Computed values

According to r2SCAN+rVV10, BaSnI$_{4}$ [C2/m, No. 12] has a m$_{dh}$* of 2.1 m₀, an effective density of states at the valence band edge at room temperature of 7.6e+19 cm⁻³ and an energy offset between the first and second valence bands of 0.81 eV. According to r2SCAN+rVV10, Al$_{2}$Te$_{5}$ [Cmc2$_{1}$, No. 36] has a m$_{dh}$* of 3.5 m₀, an effective density of states at the valence band edge at room temperature of 1.7e+20 cm⁻³ and an energy offset between the first and second valence bands of 0.00 eV. At the r2SCAN+U+rVV10 level, TiBrCl [Pmn2$_{1}$, No. 31] shows a m$_{dh}$* of 19 m₀, an effective density of states at the valence band edge at room temperature of 2e+21 cm⁻³ and a VB1–VB2 splitting in the spin channel of the VBM of 0.00 eV. At the r2SCAN+rVV10 level, Pa$_{2}$Br$_{5}$ [P2$_{1}$/m, No. 11] shows a m$_{dh}$* of 8.4 m₀, an effective density of states at the valence band edge at room temperature of 6.1e+20 cm⁻³ and a VB1–VB2 splitting in the spin channel of the VBM of 0.04 eV. According to r2SCAN+rVV10, GdTeAt [Pmmn] has a m$_{dh}$* of 0.94 m₀, an effective density of states at the valence band edge at room temperature of 2.3e+19 cm⁻³ and a VB1–VB2 splitting in the spin channel of the VBM of 0.00 eV. At the r²SCAN level, NaSbP$_{2}$S$_{6}$ [P2$_{1}$/c, No. 14] shows a m$_{dh}$* of 3.1 m₀, an effective density of states at the valence band edge at room temperature of 1.4e+20 cm⁻³ and an energy offset between the first and second valence bands of 0.00 eV. At the r2SCAN+rVV10 level, Ba$_{3}$Zr$_{2}$S$_{7}$ [Cmmm, No. 65] shows a m$_{dh}$* of 5.1 m₀, an effective density of states at the valence band edge at room temperature of 2.9e+20 cm⁻³ and an energy offset between the first and second valence bands of 0.14 eV. According to r2SCAN+rVV10, CdC$_{4}$N$_{2}$H$_{4}$Cl$_{2}$ [C2/m, No. 12] has a m$_{dh}$* of 2.9 m₀, an effective density of states at the valence band edge at room temperature of 1.2e+20 cm⁻³ and an energy offset between the first and second valence bands of 0.13 eV. At the r2SCAN+rVV10 level, Bi$_{4}$(P$_{2}$S$_{6}$)$_{3}$ [P2$_{1}$/c, No. 14] shows a m$_{dh}$* of 1.7 m₀, an effective density of states at the valence band edge at room temperature of 5.4e+19 cm⁻³ and an energy offset between the first and second valence bands of 0.00 eV. According to r²SCAN, LiPbSbS$_{3}$ [P2$_{1}$/m, No. 11] has a m$_{dh}$* of 0.85 m₀, an effective density of states at the valence band edge at room temperature of 2e+19 cm⁻³ and an energy offset between the first and second valence bands of 0.13 eV. At the r2SCAN+rVV10 level, Tl$_{3}$TeCl$_{7}$ [Cm, No. 8] shows a m$_{dh}$* of 3.8 m₀, an effective density of states at the valence band edge at room temperature of 1.9e+20 cm⁻³ and an energy offset between the first and second valence bands of 0.01 eV. According to r2SCAN+rVV10, LiCl$_{5}$ [Cm, No. 8] has a m$_{dh}$* of 5.2 m₀, an effective density of states at the valence band edge at room temperature of 3e+20 cm⁻³ and an energy offset between the first and second valence bands of 0.35 eV. At the r2SCAN+rVV10 level, AgBSe2 [C2/m] shows a m$_{dh}$* of 0.80 m₀, an effective density of states at the valence band edge at room temperature of 1.8e+19 cm⁻³ and an energy offset between the first and second valence bands of 1.95 eV. According to r2SCAN+rVV10, RhF$_{4}$ [P2$_{1}$/c, No. 14] has a m$_{dh}$* of 17 m₀, an effective density of states at the valence band edge at room temperature of 1.7e+21 cm⁻³ and a VB1–VB2 splitting in the spin channel of the VBM of 0.00 eV. At the r2SCAN+rVV10 level, Pb$_{3}$In$_{2}$Cl$_{8}$ [C2/m, No. 12] shows a m$_{dh}$* of 0.90 m₀, an effective density of states at the valence band edge at room temperature of 2.1e+19 cm⁻³ and an energy offset between the first and second valence bands of 0.40 eV. According to r2SCAN+rVV10, Ta3SCl7 [Cm] has a m$_{dh}$* of 14 m₀, an effective density of states at the valence band edge at room temperature of 1.4e+21 cm⁻³ and an energy offset between the first and second valence bands of 0.04 eV.